Calculated properties

Crystal; Symmetry; System; Theory; Remark; Result; experiment
PbTi2O6; C2/m; -; HSE06; -; "calculated direct band gap 2.70 eV; crystal density 6.18 g/cm³; energy relative to competing phases 33 meV atom⁻¹"; -
CsVTe2; C2/c; -; r²SCAN; the magnetic order is undecided; magnetic moment per atom 0.50 μB/atom; -
CaLa12Ag3Ge4S28; P3; -; r2SCANh; -; "crystal density 4.76 g/cm³; energy relative to competing phases 46 meV atom⁻¹"; -
Cu6Sn5; C2/c; -; LDA; -; heat of formation -0.04 eV atom⁻¹; formation enthalpy = -77.4 kJ/mol (η', 298 K)
Sr2RhCu2; Immm; -; r²SCAN; -; "crystal density 6.10 g/cm³; energy relative to competing phases 47 meV atom⁻¹; cohesive energy per atom 3.50 eV atom⁻¹; N(EF) 0.42 per eV per atom"; -
SbTe; P-3m1; -; r2SCAN+D4; -; average volume per atom 32.7 Å3/atom; -
BeNi7Sn8(BO3)16; R-3; -; r2SCAN+U; -; bulk modulus K 177 GPa; -
tetragonal lead(II) titanate; -; (111) face; r²SCAN; -; surface energy per unit area 0.92 J/m²; -
CaFe2O4-type strontium yttrate; -; -; PBEsol, at the ground state's structure; -; estimated energy separation from the Ce³⁺ 5d state to the conduction band minimum 0.34 eV; -
Ta3C; C2/m; -; r²SCAN; -; "crystal density 15.31 g/cm³; energy relative to competing phases 86 meV atom⁻¹; cohesive energy per atom 8.31 eV atom⁻¹; N(EF) 0.43 per eV per atom"; -
Ba2GeAs2; P2_1/c; (11-1) face; r²SCAN; -; IP 3.05 eV; -
AgIn2SbTe2; I-4m2; -; r²SCAN; -; bulk modulus K 42 GPa; -
AgIn2AsTe2; I-4m2; -; r2SCAN+rVV10; -; heat of formation -0.33 eV atom⁻¹; -
Pb7BeTi12O32; Cm; (010) face; r2SCAN+rVV10; -; surface energy per unit area 1.48 J/m²; -
Li4Ag4In; I4/mmm; (110) surface; r²SCAN; -; WF 3.48 eV; -
chalcopyrite BeSnAs2; -; -; HSE06; -; calculated electronic band gap 1.32 eV; -
Ag2InGaTe2Se2; C2; -; HSE06; -; calculated electronic band gap 1.15 eV; -
Sc2RhGa8; P4/mmm; (112) face; r²SCAN; -; WF 4.24 eV; -
PrMoN2; Pnma; -; a learned potential, on slabs that it relaxed and DFT didn't; -; "weighted surface energy ⟨γ⟩ from the Wulff construction (slabs optimised with an ML potential, not with DFT) 1.86 J/m²; area fraction of the dominant facet family in the Wulff shape (MLIP-relaxed slabs, no DFT relaxation) 23 %; equilibrium morphology flatness from MLFF-optimised slabs without DFT re-optimisation 1.03; equilibrium crystal shape (ECS) elongation from MLFF-relaxed slabs without DFT relaxation 1.127; equilibrium morphology sphericity (slabs optimised by ML potential, not by DFT) 0.95"; -
Sc2AsSe; R-3m; -; r²SCAN; -; average volume per atom 20.5 Å3/atom; -
Hf2TiO6; Pbcn; -; r²SCAN; -; bulk modulus K 170 GPa; -
Ca2Cu2Ge3; Cmcm; -; r²SCAN; -; average volume per atom 18.9 Å3/atom; -
CdGeO3 ilmenite; R-3; -; DD-r2SCANH with spin-orbit coupling; -; calculated electronic band gap 4.47 eV; -
Cs2PtAs2; Cmcm; -; HSE06; -; "calculated direct band gap 1.87 eV; calculated Eg (with SOC) 1.55 eV; crystal density 5.81 g/cm³; energy relative to competing phases -52 meV atom⁻¹"; -
Ba2InTaO6; Fm-3m; (100) surface; HSE06, as a correction to r2SCAN; from the mean of two faces 2.0 eV apart; "EA (HSE06) -0.06 eV; IP (HSE06, most stable facet) 5.89 eV"; -
LiMg3VO5; Cm; -; r2SCAN+U; -; average volume per atom 9.2 Å3/atom; -
Ni2TiSn; Fm-3m; -; r2SCAN+rVV10; -; "crystal density 8.53 g/cm³; energy relative to competing phases 44 meV atom⁻¹; cohesive energy per atom 5.01 eV atom⁻¹; N(EF) 0.57 per eV per atom"; density = 8.35 g/cm³ (AlCu2Mn type, powder, X-ray density)
Fe5Ni3; P4/mmm; -; r²SCAN; -; heat of formation -0.03 eV atom⁻¹; -
Hf2OsRh; Fm-3m; (111) surface; r²SCAN; -; surface energy per unit area 2.19 J/m²; -
B1 titanium(IV) carbide; -; (310) face; r²SCAN; on (310), O next to Ti, H to C; DFT-r2SCAN energy of side-by-side H2O dissociation products -2.41 eV; -
Ba7CdTa32O88; P312; -; r²SCAN; -; "crystal density 8.03 g/cm³; energy relative to competing phases 10 meV atom⁻¹; cohesive energy per atom 7.21 eV atom⁻¹"; -
Mg2ZnS3; Cc; -; r2SCAN+U, scaled to measurement; -; r2SCAN+U-derived photon energy of Mn(II) emission 2.28 eV; -